Calculations on the recoil ejection of GeH2 from the surface of H/Si0.5Ge0.5(100)-(2×1) (1 H per dimer atom) + HCl (4.9 nm⁻²) (kick along the outward normal to the group GeH2 as a whole, which has 1 Ge-Si and 1 Ge-Ge bonds to the surface and whose Ge lies 3.36 Å below the highest atom, 1.22 nm² cell at 0 K, one trajectory after a recoil of 5.831 eV) with r2SCAN molecular dynamics yield a mag. moment on the GeH2 (atomic spheres, 241.94 fs) of 0.00 Bohr magnetons, a mag. moment on the GeH2 (atomic spheres, 303.91 fs) of 0.00 Bohr magnetons, a mag. moment on the GeH2 (atomic spheres, 371.77 fs) of 0.00 Bohr magnetons, a mag. moment on the GeH2 (atomic spheres, 445.34 fs) of 0.00 Bohr magnetons and a mag. moment on the GeH2 (atomic spheres, 515.44 fs) of 0.00 Bohr magnetons.